Formula; Space group; Case; Method; Calculated energy band gap [eV]
PtNi₂Si₄; R3̄m, no. 166; 9 GPa; hybrid DFT (HSE06); 0.00